First-principles data

MgPtCm2O6 (space group P21/c) / r²SCAN / calculated direct band gap 2.48 eV
Nd4Cu(TeO3)5Cl3 (space group C2) / r²SCAN / E_f -2.12 eV/atom